{"compound": "rhombohedral Bi2Se3", "system": "interstitial chlorine", "method": "HSE06", "remark": "a lower state may be missing; this method missed its lab check", "highest stable charge [e]": 1}
{"compound": "Ga3AlP4", "space_group": "P-43m", "system": "interstitial F, an ordered alloy", "method": "DD-RSH-CAM", "remark": "a lower state may be missing; this method missed its lab check", "highest stable charge [e]": 1, "lowest stable charge [e]": -1}
{"compound": "O4SnZn2", "space_group": "P4_122", "system": "interstitial copper", "method": "HSE06", "remark": "a lower state may be missing; this method missed its lab check", "highest stable charge [e]": 2, "lowest stable charge [e]": 0.00}
{"compound": "MgZnO2", "space_group": "Pmc21", "system": "Na on Mg's site, an ordered alloy", "method": "HSE06", "remark": "a further charge may be stable; not checked against measurements", "highest stable charge [e]": 1, "lowest stable charge [e]": -1}
{"compound": "GaP", "system": "iridium substituting for gallium", "method": "HSE06", "remark": "a charge may not be stable", "highest stable charge [e]": 2}
{"compound": "ordered AlSb0.125As0.875", "space_group": "F-43m", "system": "zirconium substituting for aluminum, an ordered alloy, on the 16e site with 4 As neighbours at a mean 2.48 Å", "method": "DD-RSH-CAM", "remark": "a further charge may be stable; this method missed its lab check", "highest stable charge [e]": 1, "lowest stable charge [e]": 0.00}
{"compound": "orthorhombic O3PbZr", "system": "vanadium substituting for lead, on the 4h site with 8 O neighbours at a mean 2.73 Å", "method": "r2SCAN with HSE06 band edges", "remark": "a further charge may be stable; this method missed its lab check", "highest stable charge [e]": 3, "lowest stable charge [e]": -2}
{"compound": "cubic CdS", "space_group": "F-43m", "system": "interstitial potassium", "method": "DD-RSH-CAM", "remark": "a lower state may be missing; this method missed its lab check", "highest stable charge [e]": 1, "lowest stable charge [e]": 0.00}
{"compound": "ordered Mg0.125Zn0.875Se", "space_group": "F-43m", "system": "antimony substituting for magnesium, an ordered alloy", "method": "HSE06", "remark": "a charge may not be stable", "highest stable charge [e]": 3}
{"compound": "P_S in freestanding 1L MoS2 (2H phase, biaxial strain ε = +4%)", "method": "HSE06", "highest stable charge [e]": 0.00, "lowest stable charge [e]": -1}
{"compound": "zircon (O4SiZr)", "system": "interstitial silver", "method": "HSE06", "remark": "a lower state may be missing; the carriers may be the host's own; a charge may not be stable; a further charge may be stable; this method missed its lab check", "highest stable charge [e]": 3}
{"compound": "InAl7N8", "space_group": "Cm", "system": "Ce on Al's site, an ordered alloy, on the 2a site with 4 N neighbours at a mean 1.91 Å", "method": "DD-RSH-CAM", "remark": "not checked against measurements", "highest stable charge [e]": 1, "lowest stable charge [e]": 0.00}
{"compound": "zinc-blende ZnS", "space_group": "F-43m", "system": "Cu on Zn's site", "method": "r2SCAN with HSE06 band edges", "remark": "a further charge may be stable; this method missed its lab check", "highest stable charge [e]": 0.00, "lowest stable charge [e]": -1}
{"compound": "ordered AlSb0.75As0.25", "space_group": "P-43m", "system": "interstitial tantalum, an ordered alloy", "method": "r2SCAN+rVV10 with HSE06 band edges", "remark": "a lower state may be missing", "highest stable charge [e]": 2, "lowest stable charge [e]": 0.00}
{"compound": "zinc-blende BP", "space_group": "F-43m", "system": "Sr on B's site", "method": "r2SCAN with HSE06 band edges", "remark": "this method missed its lab check", "highest stable charge [e]": 1, "lowest stable charge [e]": -1}
{"compound": "MgZn3Se4", "space_group": "P-43m", "system": "Ag on Mg's site, an ordered alloy", "method": "HSE06", "highest stable charge [e]": 1, "lowest stable charge [e]": -1}
{"compound": "ordered In0.5Al0.5P", "space_group": "P-4m2", "system": "palladium substituting for indium", "method": "DD-RSH-CAM", "highest stable charge [e]": 1, "lowest stable charge [e]": -2}
{"compound": "alpha-quartz GeO2", "space_group": "P3_121", "system": "interstitial nickel", "method": "r2SCAN with HSE06 band edges", "remark": "a lower state may be missing; a charge may not be stable; the carriers may be the host's own", "highest stable charge [e]": 3}
{"compound": "ordered Ga0.875Al0.125As", "space_group": "F-43m", "system": "lithium substituting for aluminum, an ordered alloy", "method": "HSE06", "remark": "a further charge may be stable", "highest stable charge [e]": 0.00, "lowest stable charge [e]": -2}
{"compound": "rutile (O2Ti)", "system": "cobalt substituting for titanium", "method": "HSE06", "remark": "this method missed its lab check", "highest stable charge [e]": 1, "lowest stable charge [e]": -3}